Calculated properties

LDA run on CaCl2I2Rb2 [I4/mmm], under 1.5 GPa finished: volume = 32.9 Å^3/atom
r²SCAN+rVV10 run on InGaTe2 [P4/mmm], at 1.5 GPa finished: volume = 26.8 Å^3/atom